First-principles data

1. HfPd5 (Cmmm): r2SCAN phonon-limited resistivity at 300 K 6.4 μΩ cm
2. Cu2ZnSiSe2S2 (C2), wavelength: 470, thickness: 400, diameter: 20, bias: 0.8, gap: HSE06, bands: semilocal: AMSET (on r²SCAN's bands) mobility of electrons in the photodiode 446.0 cm²/(V s), mobility of holes in the photodiode 27.5 cm²/(V s)